With r2SCAN+rVV10, we obtain for Si-doped antipolar orthorhombic Pbca Hf₀.₅Zr₀.₅O₂ with 6.25% of the cation sites occupied by Si (on a (001) polar-phase template at -1% epitaxial strain, in its own energetically favored orientation, one Hf₁₅Zr₁₅Si₂O₆₄ quasirandom configuration) (remark: not checked against measurements; the monoclinic phase is strongly distorted) a total energy referenced to the monoclinic film of 28.0 meV per formula unit.

With r2SCAN meta-GGA, we obtain for t-phase ZrO₂ (space group P42/nmc) with 6.25 cation% Si (on a (001) polar-phase template at +1% epitaxial strain, in its own energetically favored orientation, one Zr₃₀Si₂O₆₄ quasirandom configuration) (remark: the same calculation in r2SCAN+rVV10 missed its lab check; the tetragonal cell is distorted, and is tetragonal only on average) a total energy referenced to the monoclinic film of 15.2 meV per formula unit.

With HSE06 on r2SCAN+rVV10 geometries, we obtain for the polar Pca2₁ phase of ZrO₂ with 6.25 cat.% Ge (on a (001) polar-phase template at +3% epitaxial strain, in its own energetically favored orientation, one Zr₃₀Ge₂O₆₄ quasirandom configuration) (remark: not checked against measurements) a total energy referenced to the monoclinic film of 75.4 meV per formula unit.

With r2SCAN meta-GGA, we obtain for gallium-doped Hf₀.₅Zr₀.₅O₂, antipolar orthorhombic phase (Pbca), 6.25% of cation sites doped, 1.56% of oxygen sites vacant as compensation (on a (111) polar-phase template at -2% epitaxial strain, in its own energetically favored orientation, one Hf₁₅Zr₁₅Ga₂O₆₃ quasirandom configuration) (remark: not checked against measurements; the monoclinic phase is strongly distorted) a total energy referenced to the monoclinic film of 8.9 meV per formula unit.

Calculations on yttrium-doped ZrO₂, antipolar orthorhombic phase (Pbca), 6.25% of cation sites doped, 1.56% of oxygen sites vacant as compensation (on a (111) polar-phase template at +3% epitaxial strain, in its own energetically favored orientation, one Zr₃₀Y₂O₆₃ quasirandom configuration) with r2SCAN meta-GGA (remark: not checked against measurements) yield a total energy referenced to the monoclinic film of 44.6 meV per formula unit.

With r2SCAN+rVV10, we obtain for polar orthorhombic (Pca21) Hf₀.₅Zr₀.₅O₂ with Al on 6.25% of the cation sites and compensating vacancies on 1.56% of the O sites (on a (001) polar-phase template at +3% epitaxial strain, in its own energetically favored orientation, one Hf₁₅Zr₁₅Al₂O₆₃ quasirandom configuration) (remark: not checked against measurements) a total energy referenced to the monoclinic film of 67.3 meV per formula unit.

Calculations on antipolar orthorhombic (Pbca) ZrO2 with Al on 6.25% of the cation sites and compensating vacancies on 1.56% of the O sites (clamped to the polar phase's (001) plane at +3% biaxial strain, in its own lowest orientation, one quasi-random Zr30Al2O63 cell) with r2SCAN meta-GGA (remark: not checked against measurements) yield a total energy referenced to the monoclinic film of 116.1 meV per formula unit.

Calculations on tetragonal (P42/nmc) Hf0.5Zr0.5O2 with Ge on 6.25% of the cation sites (clamped to the polar phase's (111) plane at +3% biaxial strain, in its own lowest orientation, one quasi-random Hf15Zr15Ge2O64 cell) with r2SCAN+rVV10 (remark: this method missed its lab check; the tetragonal cell is distorted, and is tetragonal only on average) yield a total energy referenced to the monoclinic film of 5.1 meV per formula unit.

With HSE06 on r2SCAN+rVV10 geometries, we obtain for Si-doped antipolar orthorhombic Pbca HfO₂ with 6.25% of the cation sites occupied by Si (on a (001) polar-phase template at +3% epitaxial strain, in its own energetically favored orientation, one Hf₃₀Si₂O₆₄ quasirandom configuration) (remark: not checked against measurements) a total energy referenced to the monoclinic film of 146.4 meV per formula unit.

Calculations on polar orthorhombic (Pca21) HfO₂ with Al on 6.25% of the cation sites and compensating vacancies on 1.56% of the O sites (on a (001) polar-phase template at +3% epitaxial strain, in its own energetically favored orientation, one Hf₃₀Al₂O₆₃ quasirandom configuration) with r2SCAN meta-GGA (remark: not checked against measurements) yield a total energy referenced to the monoclinic film of 86.4 meV per formula unit.